crystal & symmetry & case & method & electron affinity [eV] & experimental value \\
\hline
Ga3As2Sb & I-4m2 & (100) surface, 8.2 Å film & DFT (PBEsol) & 4.0 & - \\
stishovite (SiO2) & P4_2/mnm & (100) surface, 12.7 Å film & PBE+D3 & 3.9 & SiO2 (amorphous): electron affinity 0.9 eV (298 K) \\